Calculated properties

Within r2SCAN+rVV10, trigonal PbEu₂S₃ (lead europium sulfide) [P3̄m1, no. 164] is found to have a lightness (L*) of 53, an a* (CIELAB colour) of 4, a colour coordinate b* of 1 and a C*ab of 4. Within DFT-r2SCAN, orthorhombic Mg-Pt-Cu compound MgPt₂Cu [Cmmm, no. 65] is found to have an average Mg Bader charge of 1.63 e, an average Pt Bader charge of -0.97 e and an average Cu Bader charge of 0.32 e.